DFT results

formula	case	method	remark	Em for migration 10 Å away from the lowest-energy site [eV]
single interstitial Sb atom in a-InGaZnO4	charge q = +5, average of all cells	DD-PBE0 on r2SCAN geometries	not checked against measurements; a learned potential made the glass; a saddle is unconfirmed; a lower path may be missing	5.80
single Li interstitial in a-C:H with 36% H content	charge q = 0, average of all cells	r2SCAN+rVV10 on r2SCAN geometries	not checked against measurements; the glass is a bond-switching model; charge or spin leaves the guest in some cells	1.31
one additional Cu atom in an amorphous borosilicate network with four B atoms per 15 Si atoms	charge q = 0, average of all cells	PBEsol on r2SCAN geometries	not checked against measurements; the glass is a bond-switching model	0.38
an extra Li atom in amorphous SiOCN with 11% H	charge +1, mean over cells	r2SCAN+rVV10 on r2SCAN geometries	not checked against measurements; the glass is a bond-switching model	0.89
single interstitial K atom in a-Al2SiO5	charge q = +1, average of all cells	HSE06 on r2SCAN geometries	not checked against measurements; a learned potential made the glass; a lower path may be missing	2.68
single interstitial Co atom in a-Si2N2O	charge q = +1, average of all cells	DD-PBE0 on r2SCAN geometries	not checked against measurements; a learned potential made the glass; the guest binds to a flaw of the glass in some cells	1.59
interstitial Na atom in amorphous hydrogenated silicon carbonitride, a-SiCN:H, containing 21 at.% H	charge q = +1, average of all cells	DD-PBE0 on r2SCAN geometries	not checked against measurements; the glass is a bond-switching model; the guest binds to a flaw of the glass in some cells	1.69
single interstitial Ru atom in a-Si3N4	charge q = +1, average of all cells	HSE06 on r2SCAN geometries	not checked against measurements; a learned potential made the glass; the guest binds to a flaw of the glass in some cells; a lower path may be missing	3.62
an extra Rb atom in amorphous Al2O3	charge +1, mean over cells	HSE06 on r2SCAN geometries	not checked against measurements; a learned potential made the glass; a lower path may be missing	4.77
Na interstitial in hydrogenated amorphous silicon (a-Si:H, 10 at.% H)	charge q = +1, average of all cells	PBEsol on r2SCAN geometries	not checked against measurements; a learned potential made the glass; a saddle is unconfirmed	1.72
single interstitial Ru atom in a-Nb2O5	charge q = 0, average of all cells	r2SCAN+rVV10 on r2SCAN geometries	not checked against measurements; a learned potential made the glass	2.28
atomic Mg incorporated interstitially in silicon-rich a-SiN:H ([H] = 13 at.%)	charge q = 0, average of all cells	PBEsol on r2SCAN geometries	not checked against measurements; the glass is a bond-switching model; a lower path may be missing	2.65
single interstitial Co atom in a-CaMgSi2O6	charge q = 0, average of all cells	DD-PBE0 on r2SCAN geometries	not checked against measurements; a learned potential made the glass; an electronic state is unsure	2.68
additional K atom in porous low-k organosilicate (SiCOH) containing two CH3 groups for every three Si	charge q = 0, average of all cells	PBEsol on r2SCAN geometries	not checked against measurements; the glass is a bond-switching model; charge or spin leaves the guest in some cells	0.29
single Al impurity atom in glassy SiOₓ with x = 1.75	charge q = 0, average of all cells	r2SCAN	not checked against measurements; the glass is a bond-switching model	2.30
single interstitial La atom in a-SiO2	charge q = +1, average of all cells	DD-PBE0 on r2SCAN geometries	the same calculation in r2SCAN missed its lab check; a learned potential made the glass; a lower path may be missing; an electronic state is unsure; a saddle is unconfirmed	3.05
interstitial Na atom in low-density a-SiO2	charge q = +1, average of all cells	DD-PBE0 on r2SCAN geometries	not checked against measurements; the glass is a bond-switching model	0.41
single interstitial Sr atom in a-Si3N4	charge q = 0, average of all cells	r2SCAN+rVV10 on r2SCAN geometries	not checked against measurements; a learned potential made the glass; the guest binds to a flaw of the glass in some cells; a lower path may be missing	6.60
single interstitial Na atom in a-Si3N4	charge q = +1, average of all cells	HSE06 on r2SCAN geometries	not checked against measurements; a learned potential made the glass; the guest binds to a flaw of the glass in some cells; a lower path may be missing	3.27
Ru interstitial in a-SiBCN with 8% H	charge q = 0, average of all cells	r2SCAN	not checked against measurements; the glass is a bond-switching model; the guest binds to a flaw of the glass in some cells; a saddle is unconfirmed; may be too low, as a lower state was found; an electronic state is unsure	4.08
an extra Mg atom in amorphous SiBCN with 8% H	charge 0, mean over cells	DD-PBE0 on r2SCAN geometries	not checked against measurements; the glass is a bond-switching model; the guest binds to a flaw of the glass in some cells	3.19
single interstitial Cu atom in a-Na2Si2O5	charge q = 0, average of all cells	r2SCAN	not checked against measurements; a learned potential made the glass; a lower path may be missing; charge or spin leaves the guest in some cells	1.26
single interstitial La atom in a-Si2N2O	charge q = +1, average of all cells	r2SCAN	not checked against measurements; a learned potential made the glass; the guest binds to a flaw of the glass in some cells; a lower path may be missing	6.50
interstitial Be atom in amorphous hydrogenated silicon carbonitride, a-SiCN:H, containing 39 at.% H	charge q = 0, average of all cells	r2SCAN	not checked against measurements; the glass is a bond-switching model; a lower path may be missing	3.72
interstitial Li in organosilicate glass (SiCOH), CH3/Si = 1/3	charge q = +1, average of all cells	PBEsol on r2SCAN geometries	not checked against measurements; the glass is a bond-switching model	0.72
an extra K atom in silicon-rich hydrogenated amorphous silicon nitride (SiN:H) with 13% H	charge +1, mean over cells	HSE06 on r2SCAN geometries	not checked against measurements; the glass is a bond-switching model; a lower path may be missing	5.70
single interstitial Ni atom in a-CaMgSi2O6	charge q = +1, average of all cells	r2SCAN+rVV10 on r2SCAN geometries	not checked against measurements; a learned potential made the glass	1.34
single interstitial Mg atom in a-Zr2Al2O7	charge q = +2, average of all cells	HSE06 on r2SCAN geometries	not checked against measurements; a learned potential made the glass	2.62
an extra La atom in organosilicate glass (SiCOH) with two methyl groups to three Si	charge +1, mean over cells	PBEsol on r2SCAN geometries	not checked against measurements; the glass is a bond-switching model; charge or spin leaves the guest in some cells; a saddle is unconfirmed; a lower path may be missing	3.51
extra Cu atom in organosilicate glass (SiCOH) with CH2 as a quarter of its bridges	charge q = +1, average of all cells	r2SCAN+rVV10 on r2SCAN geometries	not checked against measurements; the glass is a bond-switching model	0.79
single K interstitial in a-C:H with 36% H content	charge q = +1, average of all cells	PBEsol on r2SCAN geometries	not checked against measurements; the glass is a bond-switching model; a lower path may be missing	1.31
single interstitial Al atom in a-Zn2SiO4	charge q = +1, average of all cells	r2SCAN+rVV10 on r2SCAN geometries	not checked against measurements; a learned potential made the glass; charge or spin leaves the guest in some cells	3.75